First-principles data

RbScO2 (P63/mmc) by r²SCAN => average Bader volume per Rb atom 20.4 Å3, average Bader volume per Sc atom 8.7 Å3, average Bader volume per O atom 14.7 Å3
CaYIrAg (P4mm) by r²SCAN => average Bader volume per Ca atom 13.8 Å3, average Bader volume per Y atom 15.1 Å3, average Bader volume per Ir atom 29.9 Å3, average Bader volume per Ag atom 29.9 Å3